First-principles data

[r2SCAN + T-matrix and Boltzmann transport] rhombohedral GaInZnO₄ [R3m], Rh_In defect, ordered host, 1×10²⁰ defects per cm³ in charge state 0 (remark: this method missed its lab check; the real, disordered material conducts heat much less well): mean phonon relaxation rate due to defect scattering at 0.5 THz = 0.0037 ns⁻¹, mean phonon relaxation rate due to defect scattering at 1 THz = 0.059 ns⁻¹, mean phonon relaxation rate due to defect scattering at 1.5 THz = 0.33 ns⁻¹, mean phonon relaxation rate due to defect scattering at 2 THz = 1.1 ns⁻¹, mean phonon relaxation rate due to defect scattering at 3 THz = 29 ns⁻¹, mean phonon relaxation rate due to defect scattering at 4 THz = 30 ns⁻¹
[PBEsol (partly with r2SCAN force constants) + T-matrix and Boltzmann transport] cubic C [Fd-3m], W_C defect, q = +2, W relaxed off-site, no electron–phonon scattering, defect density 1e20 cm⁻³ (remark: the same calculation in r2SCAN missed its lab check on dopants that give free carriers; from a small supercell, whose images affect the defect strongly): mean phonon relaxation rate due to defect scattering at 4 THz = 39 ns⁻¹, mean phonon relaxation rate due to defect scattering at 6 THz = 1200 ns⁻¹, mean phonon relaxation rate due to defect scattering at 8 THz = 150 ns⁻¹, mean phonon relaxation rate due to defect scattering at 12 THz = 96 ns⁻¹, mean phonon relaxation rate due to defect scattering at 16 THz = 190 ns⁻¹, mean phonon relaxation rate due to defect scattering at 24 THz = 180 ns⁻¹
[PBEsol (partly with r2SCAN force constants) + T-matrix and Boltzmann transport] beta-Ga2O3 [C2/m], interstitial N, neutral, 1 unpaired electron, 1e20 defects/cm³ (remark: the same calculation in r2SCAN missed its lab check; leaves out scattering by the defect's spin or reorientation): mean phonon relaxation rate due to defect scattering at 1.5 THz = 1.6 ns⁻¹, mean phonon relaxation rate due to defect scattering at 2 THz = 6.1 ns⁻¹, mean phonon relaxation rate due to defect scattering at 3 THz = 45 ns⁻¹, mean phonon relaxation rate due to defect scattering at 4 THz = 61 ns⁻¹, mean phonon relaxation rate due to defect scattering at 6 THz = 70 ns⁻¹